With r²SCAN+U, we obtain for MnSr4O5 in #160 a largest atomic magnetic moment of 3.80 μ_B, a magnetic polarization J of 0.00 T and an energetic preference for ferromagnetism over the lowest-lying alternative ordering of -57 meV per magnetic atom. With r²SCAN+D4, we obtain for PBr3Cl6 in #1 a cell volume per atom of 31.8 Å^3/atom. With PBEsol+U+V, we obtain for hexagonal barium cobaltite (element: Co) a mean U_LR of 8.53 eV, an average metal–ligand intersite Hubbard V from linear response of 1.20 eV and a d-state share of the valence band edge calculated with PBEsol+U+V of 4 %. Calculations on Cr2NF3 in #44 with r²SCAN+U yield an E_f of -1.87 eV/atom. With DFT (r2SCAN), we obtain for LiCsTe2 in #140 a magnetic moment of 0.00 Bohr magnetons per atom. With r²SCAN+U, we obtain for Cr2VF6 in C2 an E_f of -2.74 eV/atom. With DFT (r2SCAN), we obtain for Sn in P2/m an E_f of 0.07 eV/atom. When Sn (gray, Fd-3m) is measured, the formation enthalpy is -0.5 kcal/mol (298 K). With hybrid DFT (HSE06), we obtain for chalcopyrite silver gallium telluride an E_f of -0.40 eV/atom. Experimentally, AgGaTe2 (I-42d) has a formation enthalpy of -0.3633 eV/atom. With r²SCAN+rVV10, we obtain for MgSiH2F8 in #2 a cell volume per atom of 10.5 Å^3/atom. Calculations on Al3AgNi2Sc3 in #189 with DFT (r2SCAN) yield a magnetic moment of 0.00 Bohr magnetons per atom. Calculations on SnTl2F6 in #164 with r²SCAN+rVV10 yield a K_0 of 39 GPa. Calculations on scandium oxyhydroxide (ScO(OH)) in #36 with r²SCAN+rVV10 yield a calculated difference between the minimum direct gap and the fundamental band gap of the freestanding monolayer of 0.00 eV, an ionisation energy of a free-standing layer of 5.47 eV, a vacuum-level shift from one side of a freestanding layer to the other of 0.00 eV, a calculated bandgap difference ΔE_g (isolated layer minus bulk crystal) of -0.26 eV and an isolated-layer net areal moment density m/A of 0 μB per nm². With r²SCAN+rVV10, we obtain for MnK2O3 in #63 a largest atomic magnetic moment of 2.43 μ_B, a magnetic polarization J of 0.00 T and an energetic preference for ferromagnetism over the lowest-lying alternative ordering of -145.8 meV per magnetic atom. Calculations on UAuSi in P-6m2 with DFT (PBE) yield an E_f of -0.25 eV/atom. Calculations on Pd3BaGe2 in #74 with DFT (r2SCAN) yield a cell volume per atom of 19.6 Å^3/atom. Calculations on In2Mn7O10 in #160 with r²SCAN+U yield an E_f of -1.91 eV/atom. With DFT (r2SCAN), we obtain for Sn2MnSe3 in #11 an E_f of -0.58 eV/atom. With DFT (r2SCAN), we obtain for VNbO5 in #85 a magnetic moment of 0.00 Bohr magnetons per atom. With hybrid DFT (HSE06), we obtain for AlLuF6 in #74 a calculated VBM–CBM gap of 9.44 eV. With DFT (r2SCAN), we obtain for Cs5H23 in P3 a density of 1.88 g/cc, a formation energy with respect to competing phases of 25 meV per atom and a cohesive energy of 2.11 eV/atom. With r²SCAN+rVV10, we obtain for LaCsSe2 in #166 a shear modulus of 20 GPa and a modulus of elasticity in tension of 50 GPa. With r²SCAN+U, we obtain for PtMn2O6 in #136 an E_f of -1.46 eV/atom. Calculations on cobalt metastannate (CoSnO3) in #148 with DFT (r2SCAN) yield a magnetic moment of 0.00 Bohr magnetons per atom. Calculations on RbFe2F7 in Ima2 with r²SCAN+U yield a density of 3.76 g/cc and a formation energy with respect to competing phases of 3 meV per atom. Calculations on ThP in Fm-3m with DFT (r2SCAN) yield an E_f of -1.74 eV/atom. Experimentally, ThP (Fm-3m) has a formation enthalpy of -83.2 kcal/mol (single crystal, 298 K). Calculations on Al5MoB2C2 in #156 with DFT (r2SCAN) yield a shear modulus of 120 GPa and a modulus of elasticity in tension of 289 GPa. Calculations on Fe2CdS4 in #7 with DFT (r2SCAN) yield a cell volume per atom of 22.6 Å^3/atom. With r²SCAN+U, we obtain for TiUBa2O6 in #139 a largest atomic magnetic moment of 0.93 μ_B, a magnetic polarization J of 0.00 T and an energetic preference for ferromagnetism over the lowest-lying alternative ordering of -1 meV per magnetic atom. Calculations on CuMn in #123 with DFT (r2SCAN) yield a cell volume per atom of 13.3 Å^3/atom. Calculations on VNiRb2Cl6 in #225 with r²SCAN+rVV10 yield a cell volume per atom of 23.4 Å^3/atom. Calculations on manganese(II) iodide (MnI2) in #72 with r²SCAN+rVV10 yield a magnetic moment of 0.00 Bohr magnetons per atom. Calculations on MnThSi3 in #107 with DFT (PBE) yield a cell volume per atom of 17.1 Å^3/atom.